Simulation summary

Formula; Symmetry; Case; Theory; Result; observed
t-hafnium(IV) oxide; -; -; DFT (LDA); "lattice constant a 3.527 Å; c lattice constant 5.075 Å; crystal density 11.07 g/cc; mean nearest-neighbour (NN) spacing 2.051 Å"; HfO2 (phase not stated): density 10 g/cm³
VGe2Sb; P3m1; -; r2SCAN+D3(BJ); "lattice constant a 3.913 Å; c lattice constant 20.41 Å; crystal density 5.854 g/cc; mean nearest-neighbour (NN) spacing 2.560 Å; shortest Ge nearest-neighbour distance 2.416 Å; longest Ge bond length in the first coordination shell 2.792 Å"; -
delta-titanium(II) hydride; -; +1.2% uniaxial strain along [111]; DFT (r2SCAN); "lattice constant a 4.405 Å; crystal density 3.877 g/cc; mean nearest-neighbour (NN) spacing 1.904 Å; shortest Ti nearest-neighbour distance 1.904 Å; longest Ti bond length in the first coordination shell 1.919 Å; average lateral strain -0.748 %"; unstrained TiH2 (fcc, Fm-3m): a = 4.44 Å (made by self-propagating combustion synthesis, X-ray diffraction), density 3.752 g/cm³
BaCaTi2O6; P4mm, #99; +2% uniaxial strain along [110]; DFT-PBE; "lattice constant a 3.952 Å; c lattice constant 8.186 Å; crystal density 4.795 g/cc; mean nearest-neighbour (NN) spacing 2.055 Å; shortest Ca nearest-neighbour distance 2.553 Å; longest Ca bond length in the first coordination shell 2.826 Å"; -
GeBiSb3Te7; P3m1, #156; -; rev-vdW-DF2; "lattice constant a 4.325 Å; c lattice constant 23.76 Å; crystal density 6.645 g/cc; mean nearest-neighbour (NN) spacing 3.044 Å; shortest Bi nearest-neighbour distance 3.072 Å; longest Bi bond length in the first coordination shell 3.266 Å"; -
CoNi5Al6; P2/m, #10; -2.4% biaxial strain in the (001) plane; DFT-PBE; "lattice constant a 6.280 Å; b-axis length 2.827 Å; c lattice constant 8.269 Å; crystal density 6.033 g/cc; mean nearest-neighbour (NN) spacing 2.462 Å; shortest Co nearest-neighbour distance 2.448 Å"; -
ScN; P63/mmc; -; DFT (LDA); "lattice constant a 3.660 Å; c lattice constant 4.415 Å; crystal density 3.824 g/cc; mean nearest-neighbour (NN) spacing 2.113 Å; shortest Sc nearest-neighbour distance 2.113 Å; longest Sc bond length in the first coordination shell 2.207 Å"; ScN (cubic, Fm-3m): density 4.21 g/cm³ (theoretical (fully dense) density)
niobium monophosphide; I41md, #109; +1.6% biaxial strain in the (001) plane; DFT-PBEsol; "lattice constant a 3.372 Å; c lattice constant 11.13 Å; crystal density 6.504 g/cc; mean nearest-neighbour (NN) spacing 2.527 Å; shortest P nearest-neighbour distance 2.527 Å; longest P bond length in the first coordination shell 2.548 Å"; "unstrained NbP (NbAs type, I41md): a = 3.33, c = 11.38 Å; unstrained NbP (β, I41md): density 6.48 g/cm³"
CrNi3Tl2Se4; P-4m2, #115; -; DFT-PBE; "lattice constant a 3.920 Å; c lattice constant 14.10 Å; crystal density 7.304 g/cc; mean nearest-neighbour (NN) spacing 2.580 Å; shortest Cr nearest-neighbour distance 2.421 Å; longest Cr bond length in the first coordination shell 2.772 Å"; -
umangite (Cu3Se2); -; -; DFT-PBEsol; "lattice constant a 6.235 Å; c lattice constant 4.336 Å; crystal density 6.868 g/cc; mean nearest-neighbour (NN) spacing 2.420 Å; shortest Se nearest-neighbour distance 2.399 Å; longest Se bond length in the first coordination shell 2.502 Å"; a = 6.402, c = 4.276 Å (umangite, tetragonal), density 6.604 g/cm³ (umangite, tetragonal, 298 K, natural mineral)
ordered GeS0.25Se0.75; P21, #4; -2.4% uniaxial strain along [010]; rev-vdW-DF2; "lattice constant a 7.752 Å; b-axis length 4.264 Å; c lattice constant 11.60 Å; crystal density 5.142 g/cc; mean nearest-neighbour (NN) spacing 2.540 Å; shortest Ge nearest-neighbour distance 2.451 Å"; -
SnWS4; Imma, #74; -; DFT-PBE; "lattice constant a 6.776 Å; b-axis length 7.777 Å; c lattice constant 10.84 Å; crystal density 5.009 g/cc; mean nearest-neighbour (NN) spacing 2.447 Å; shortest S nearest-neighbour distance 2.378 Å"; -
B2NP; Pmm2, #25; -; PBE+D3(BJ); "lattice constant a 2.825 Å; b-axis length 6.738 Å; c lattice constant 5.032 Å; crystal density 2.309 g/cc; mean nearest-neighbour (NN) spacing 1.557 Å"; -
ordered GaTe0.25Se0.75; P3m1, #156; -; PBE+D3(BJ); "lattice constant a 3.856 Å; c lattice constant 16.12 Å; crystal density 5.147 g/cc; mean nearest-neighbour (NN) spacing 2.492 Å"; -
EuOsC2; Cmcm, #63; -; PBE+U; "lattice constant a 4.767 Å; b-axis length 6.009 Å; c lattice constant 8.789 Å"; -
calcite lutetium orthoborate; R-3c, #167; -; DFT (r2SCAN); "lattice constant a 4.927 Å; c lattice constant 16.18 Å; crystal density 6.847 g/cc; mean nearest-neighbour (NN) spacing 1.552 Å; shortest O nearest-neighbour distance 1.380 Å; longest O bond length in the first coordination shell 1.380 Å"; "a = 4.91, c = 16.21 Å (calcite, 298 K); LuBO3 (phase not stated): density 6.9 g/cm³"
Pd3Bi2AlI2; I-4m2, #119; at 3 GPa; PBE+D3(BJ); "lattice constant a 3.691 Å; c lattice constant 27.30 Å; crystal density 9.092 g/cc; mean nearest-neighbour (NN) spacing 2.802 Å; shortest I nearest-neighbour distance 3.079 Å; longest I bond length in the first coordination shell 3.079 Å"; -
ZrNb6N7; R-3m, #166; -; DFT-PBEsol; "lattice constant a 3.116 Å; c lattice constant 53.25 Å; crystal density 8.308 g/cc; mean nearest-neighbour (NN) spacing 2.194 Å"; -
gold; Fm-3m, #225; at 8 GPa; DFT-PBEsol; "lattice constant a 4.027 Å; crystal density 20.03 g/cc; mean nearest-neighbour (NN) spacing 2.848 Å; shortest Au nearest-neighbour distance 2.848 Å; longest Au bond length in the first coordination shell 2.848 Å; volume strain εV -3.957 %"; "Au (Fm-3m) at ambient pressure: density 19280 kg/m³ (bulk); Au (fcc, Fm-3m) at ambient pressure: a = 4.08 Å"
Zr3Si5C8; P3m1, #156; -; DFT-PBE; "lattice constant a 3.260 Å; c lattice constant 22.03 Å; crystal density 4.179 g/cc; mean nearest-neighbour (NN) spacing 1.954 Å; shortest C nearest-neighbour distance 1.864 Å; longest C bond length in the first coordination shell 2.116 Å"; -
Sn2GeSiO8; P2/m, #10; +3% biaxial strain in the (001) plane; DFT-PBEsol; "lattice constant a 4.681 Å; b-axis length 3.099 Å; c lattice constant 8.800 Å; crystal density 6.065 g/cc; mean nearest-neighbour (NN) spacing 1.898 Å; shortest O nearest-neighbour distance 1.752 Å"; -
YSc4InN6; Cm, #8; -; DFT (r2SCAN); "lattice constant a 14.18 Å; b-axis length 3.262 Å; c lattice constant 6.512 Å; crystal density 5.294 g/cc; mean nearest-neighbour (NN) spacing 2.248 Å; interaxial angle β in the conventional cell 103.1 °"; -
carborundum; Cm, #8; -; DFT-PBE; "lattice constant a 10.97 Å; b-axis length 2.806 Å; c lattice constant 4.540 Å; crystal density 3.136 g/cc; mean nearest-neighbour (NN) spacing 1.752 Å; interaxial angle β in the conventional cell 114.3 °"; SiC (α, P63mc): density 3.2 g/cm³ (ceramic, sintered)
ordered Si0.5Ge0.5; Cm, #8; -3% uniaxial strain along [100]; DFT-PBEsol; "lattice constant a 10.61 Å; b-axis length 3.943 Å; c lattice constant 13.04 Å; crystal density 3.681 g/cc; mean nearest-neighbour (NN) spacing 2.359 Å; shortest Ge nearest-neighbour distance 2.333 Å"; -